crystal & space group & case & functional & remark & result \\
\hline
Ga2AlB2N5 & R3m & at 9 GPa & HSE & - & calculated electronic band gap 4.00 eV \\
VPd3 & Pm-3m & -0.5% biaxial strain in the (001) plane & rSCAN & doubtful: the cells may be in different spin or electronic states, so their differences needn't come from the stated change & D(E) averaged from about 0.2 eV below to about 0.2 eV above E_F 0.902 states/eV per atom; mean Fermi velocity ⟨v_F⟩ 2.818 10⁵ m/s; electron spin polarization in an energy window around E_F 65.11 %; maximum spin magnetic moment on a single atom 1.683 μB \\
NaCaAs & F-43m & - & r2SCAN50 & - & calculated minimum direct band gap 4.410 eV; median optical excitation energy 6.633 eV \\
Ag4In4S6TeSe & P1 & - & optB88-vdW & - & calculated electronic band gap 0.34 eV \\